formula; space group; case; method; remark; result
trigonal Zr₂Pt₃Se₁₀; P-3m1, trigonal; neutral Pt monovacancy (site 2 of 2), 45-site supercell, all Δμ = 0 relative to the elemental phases; HSE06+D3(BJ); doubtful: it includes the strain energy of another functional's geometry; defect formation enthalpy ΔH_f 4.01 eV
triclinic HfZr₂Pd₄As₄; P1, triclinic; neutral antisite As on the Zr sublattice (15-fold site), 33-atom host supercell; r²SCAN; -; "average displacement of first-nearest-neighbor atoms away from the defect site 0.022 Å; maximum host-atom displacement Δr_max 0.385 Å"
hexagonal Ti₃ZnC₂; P6₃/mmc, hexagonal; neutral Zn monovacancy, 48-site supercell, all Δμ = 0 relative to the elemental phases; HSE06; doubtful: it includes the strain energy of another functional's geometry; defect formation enthalpy ΔH_f 2.04 eV
orthorhombic TaWS₄; Pmma, orthorhombic; -; optPBE-vdW; -; electronic density of states near the Fermi level (within about 0.4 eV) 0.460 states/eV per atom
Y6AsSe5; C2/m; (010) surface, 18.1 Å film; HSE06; doubtful: it includes the strain energy of another functional's geometry; surface energy per unit area 0.86 J/m^2
monoclinic Cs₂ZrCl₄Br₂; C2/m, monoclinic; -; HSE06; -; "a 13.11 Å; b-axis length 7.541 Å; unit-cell parameter c 6.394 Å; density ρ 3.462 g/cm³; ⟨d_NN⟩ 2.789 Å; interaxial angle β in the conventional cell 89.35 °"
orthorhombic CaLaAgSe₃; Cmcm, orthorhombic; neutral antisite Se on the Ag sublattice, 36-site supercell, all Δμ = 0 relative to the elemental phases; r²SCAN; doubtful: the cell's symmetry or starting geometry may have kept it from a lower structure; defect formation enthalpy ΔH_f 1.71 eV
monoclinic Be₂Zn₃SSe₄; Cm, monoclinic; -; PBEsol; -; V/N 19.3 Å³/atom
hexagonal WMn₂; P6₃/mmc, hexagonal; -; HSE06; -; "elastic tensor component C33 588.1 GPa; elastic tensor component C44 62.92 GPa; Poisson's ratio (Hill) 0.382"
Mg4ZnSe5; R3m; -; PET-OMat-S (machine-learned potential); -; bulk elastic modulus 46 GPa
rhombohedral Zr₈Ga₄BC₃; R-3m, rhombohedral; -; HSE06; doubtful: it includes the strain energy of another functional's geometry; alloy formation enthalpy from the R-3m parent compounds Zr₂GaC and Zr₂GaB -3.396 meV atom⁻¹
MnGa; R-3m; -; HSEsol; -; "electronic density of states near the Fermi level (within about 0.4 eV) 0.407 states/eV per atom; spin polarization near the Fermi level -56.13 %; maximum site-projected spin moment 3.745 μB"
tetragonal Na₂HgSnSe₄; I-4, tetragonal; -; HSE06; -; "calculated maximum gap around the Fermi energy 1.987 eV; calculated energy gap between occupied and unoccupied states 1.987 eV"
Ba4PBiO; I4mm; (100) surface, 12.8 Å film; r²SCAN; -; "⟨d_NN⟩ 2.893 Å; vertical distance between the film's topmost and bottommost nuclei 10.83 Å; separation of the closest pair of atoms 2.523 Å"
rhombohedral Cd₃Hg₂STe₄(11-20) surface; R3m, rhombohedral; 9.0 Å thick; r²SCAN; -; ionisation energy 5.48 eV
monoclinic AgInZrTe₃; P2₁/m, monoclinic; -; PBEsol; -; lowest q = 0 optical phonon frequency ν_opt (minus sign if imaginary) 32.36 cm^-1